At the r2SCAN on HSE06 geometries level, Si on Ga's site next to a vacancy of Ga in zinc-blende GaP (F-43m) (charge +1, spin 3/2, about Cs symmetry) (remark: such values missed their lab check; the ground state is unsure; not corrected for spin contamination; values under 150 MHz may be the supercell's) shows a zero-field splitting D (spin-spin part only) of 320 MHz and a size of the zero-field splitting E (spin-spin part only) of 12 MHz. At the r2SCAN on HSE06 geometries level, the C_Si-v_Si associate in 3C-carborundum (F-43m) (3C polytype, charge -1, spin 3/2, about Cs symmetry) (remark: such values missed their lab check; not corrected for spin contamination; values under 150 MHz may be the supercell's) shows a zero-field splitting D (spin-spin part only) of -415 MHz and a size of the zero-field splitting E (spin-spin part only) of 112 MHz.